Computed values

gas-phase dissociative ionization e⁻ + SiMe3(CH2tBu) → SiMe3 + CH2tBu⁺ (rearranged) + 2 e⁻ by PBE0-D3(BJ)//ωB97X-D3(BJ) (remark: not checked against measurements) -> thermochemical threshold energy at 0 K 10.00 eV
GaAs (F-43m) with Mg on 3.12% of the Ga sites (6.9×10²⁰ cm⁻³), periodic array of neutral dopants, at the undoped r2SCAN lattice, no spin-orbit coupling by r²SCAN (remark: the same calculation in HSE06 missed its lab check) -> rise of the absorption edge (undoped host with as many holes in rigid bands) 0.417 eV, optical effective mass (undoped host with as many holes in rigid bands) 0.409 m_e, unscreened plasma energy (undoped host with as many holes in rigid bands) 1.52 eV